Calculated properties

Crystal  System  Theory  Remark  Result
amorphous indium-gallium oxide (3:1 In:Ga)  O atom (bonded to 3 In and 1 Ga; 3.47 Å from the defect) at an O vacancy holding two H (charge +2; as one H on metal and a hydroxyl; the missing O was bonded to 4 In; nearest metals In at 2.2 Å, In at 2.2 Å, In at 2.2 Å, In at 2.7 Å and In at 3.8 Å)  LAK on r2SCAN geometries  such values missed their lab check; a learned potential made the glass  ¹⁷O quadrupole coupling constant (C_Q) -1.65 MHz
amorphous In-Ga-Zn oxide (In:Ga:Zn = 2:3:1)  O atom (bonded to 2 In, 1 Ga and 1 Zn at 1.88 to 2.23 Å), defect-free, quenched sample 5  r2SCAN with semicore states  such values missed their lab check; a learned potential made the glass  ¹⁷O quadrupole coupling constant (C_Q) 4.53 MHz
amorphous In-Ga-Zn oxide (In:Ga:Zn = 3:2:1)  O atom (bonded to 3 In and 1 Ga at 1.95 to 2.36 Å), defect-free, quenched sample 8  LAK on r2SCAN geometries  such values missed their lab check; a learned potential made the glass  ¹⁷O quadrupole coupling constant (C_Q) 1.59 MHz
amorphous gallium-zinc oxide (5:1 Ga:Zn)  O atom (bonded to 3 Ga and 1 Zn at 1.94 to 2.04 Å), no defects, quench #8  LAK on r2SCAN geometries  such values missed their lab check; a learned potential made the glass  ¹⁷O quadrupole coupling constant (C_Q) 1.56 MHz
amorphous indium-zinc oxide (1:5 In:Zn)  O atom (neighbours Zn at 1.91 Å (which has 4 O), Zn at 1.94 Å (4 O), Zn at 2.00 Å (4 O), Zn at 2.01 Å (3 O); 2.55 Å from the defect) at interstitial H (charge -1; as H on metal; nearest metals Zn at 1.7 Å, Zn at 1.8 Å, Zn at 2.2 Å, Zn at 2.7 Å and Zn at 2.7 Å)  HSE06 on r2SCAN geometries  such values missed their lab check; a learned potential made the glass; usually not the lowest form at this charge  ¹⁷O quadrupole coupling constant (C_Q) -2.70 MHz; asymmetry parameter η of the electric field gradient tensor 0.23
amorphous In-Ga oxide (In:Ga = 1:5)  O atom (bonded to 1 In and 2 Ga; 2.56 Å from the defect) at an O vacancy (charge +2; the missing O was bonded to 1 In and 2 Ga; nearest metals Ga at 2.1 Å, Ga at 2.4 Å, In at 2.5 Å, Ga at 3.6 Å and Ga at 3.6 Å)  HSE06 on r2SCAN geometries  such values missed their lab check; a learned potential made the glass; includes a lasting rearrangement of the glass  ¹⁷O quadrupole coupling constant (C_Q) 3.26 MHz
amorphous indium-gallium oxide (1:2 In:Ga)  O atom (bonded to 1 In and 2 Ga; 3.01 Å from the defect) at an O vacancy (charge +2; the missing O was bonded to 3 Ga; nearest metals Ga at 2.1 Å, Ga at 2.4 Å, Ga at 2.5 Å, In at 3.2 Å and Ga at 3.3 Å)  r2SCAN  such values missed their lab check; a learned potential made the glass  ¹⁷O quadrupole coupling constant (C_Q) 4.37 MHz; asymmetry parameter η of the electric field gradient tensor 0.50
amorphous In-Ga oxide (In:Ga = 1:1)  O atom (bonded to 2 In and 2 Ga; 3.78 Å from the defect) at interstitial H (charge +1; as a hydroxyl; nearest metals Ga at 2.3 Å, Ga at 2.4 Å, Ga at 2.7 Å, Ga at 2.8 Å and In at 2.9 Å)  LAK on r2SCAN geometries  such values missed their lab check; a learned potential made the glass  ¹⁷O quadrupole coupling constant (C_Q) 2.35 MHz
non-crystalline In–Ga–Zn oxide with [In]:[Ga]:[Zn] = 1:2:1  O atom (bonded to 1 In and 2 Ga; 2.54 Å from the defect) at interstitial H (charge -1; as H on metal; nearest metals Ga at 1.6 Å, Ga at 2.7 Å, Ga at 2.9 Å, Zn at 3.2 Å and Zn at 3.4 Å)  LAK on r2SCAN geometries  such values missed their lab check; a learned potential made the glass; usually not the lowest form at this charge  ¹⁷O quadrupole coupling constant (C_Q) 4.98 MHz
amorphous-phase In2O3  O atom (bonded to 3 In at 2.12 to 2.21 Å), no defects, quench #5  LAK on r2SCAN geometries  such values missed their lab check; a learned potential made the glass  ¹⁷O quadrupole coupling constant (C_Q) -2.74 MHz
amorphous In-Ga-Zn oxide (In:Ga:Zn = 3:1:2)  O atom (bonded to 1 In and 3 Zn; 3.91 Å from the defect) at an O vacancy (charge +2; the missing O was bonded to 2 In and 1 Zn; nearest metals Zn at 2.2 Å, In at 2.6 Å, In at 2.6 Å, Zn at 2.9 Å and In at 3.1 Å)  LAK on r2SCAN geometries  such values missed their lab check; a learned potential made the glass  ¹⁷O quadrupole coupling constant (C_Q) 3.36 MHz
amorphous gallium-zinc oxide (2:1 Ga:Zn)  O atom (bonded to 2 Ga and 2 Zn; 2.98 Å from the defect) at an O vacancy holding one H (charge -1; as H on metal; the missing O was bonded to 3 Ga; nearest metals Ga at 1.2 Å, Ga at 1.8 Å, Ga at 2.8 Å, Ga at 2.9 Å and Zn at 3.5 Å)  LAK on r2SCAN geometries  such values missed their lab check; a learned potential made the glass; metals trap two of the electrons  ¹⁷O quadrupole coupling constant (C_Q) 2.07 MHz